Simulation summary

1. (101)-oriented alpha-cristobalite SiO2 with 4.9 Q3 Si-OH surface sites per nm², band of the bend of CH bonded to two C and Hf (mixed with the C-C stretch of CH bonded to two C and Hf; the 2nd highest in wavenumber of 5 such; 2 modes per cell) at the reacting site after the step O-Hf(C5H5)(NMe2)(OH)* + H2O → O-Hf(C5H5)(OH)2* + HNMe2 (earlier: HfCp(NMe2)3 binds at O-H and loses NMe2 as HNMe2, then H2O replaces the grafted group's NMe2 with OH, releasing HNMe2), 1.6 nm² cell: DFT-PBEsol (remark: not checked against measurements; the product may have lower forms; rough, from few k-points) per-cell infrared absorption intensity summed over x and y in the surface plane 1.7 km/mol